First-principles data

W (space group Im-3m), in shear on (123) along [-1-11], other stresses relaxed
functional: r2SCAN meta-GGA
minimum W–W distance at maximum stress among atoms that are neighbors in the unstrained crystal: 2.66 Å
longest W–W bond length at peak stress (bonds as defined in the unstrained crystal): 3.46 Å